a mean-field microkinetic model on RPBE//rev-vdW-DF2 (worse than guessing on published processes) predicts that thermal ALD of Ir on Ir(111) from Ir(EtCp)(cod), then H2O2 (doses: 10 Pa for 2 s then 100 Pa for 10 s, with 5 s purges, cod: 1,5-cyclooctadiene) (remark: this model missed its lab check; the model has no sink for the precursor's carbon, so any that stays limits growth; etching; that may be false, as this functional puts deposition too far uphill; etching may be this functional's error) has a net Ir growth per cycle at 100 °C of -0.36 atoms/nm², a net Ir growth per cycle at 200 °C of -8.8 atoms/nm², a net Ir growth per cycle at 300 °C of -62 atoms/nm² and a net Ir growth per cycle at 400 °C of -220 atoms/nm².